Simulation summary

V4Ni4SnSi3 in P-43m, No. 215
functional: LDA
net magnetic moment: 0.29 μB per atom

NiAs-type PtSn in P6_3/mmc, No. 194
functional: PW91
calculated band gap: 0.00 eV
observed: band gap 0 eV (B8_1, a metal, no gap)

wurtzite cadmium selenide in P6_3mc, No. 186
functional: PBE+D3
mean electron effective mass: 0.06 electron masses
observed: electron mass 0.13 m_e (mean value)

Rb6NiHgBi4 in Pmmn, No. 59
functional: GGA-PBE
lattice constant a: 5.843 Å
lattice constant b: 15.88 Å
lattice constant c: 12.02 Å